formula  space group  functional  result
PbAmF7 (lead americium fluoride)  P21  r2SCAN meta-GGA  distance to the next valence band of its spin 0.00 eV
CuPSe3  C2/m  r2SCAN+rVV10  elastic constant (C46) -3.8 GPa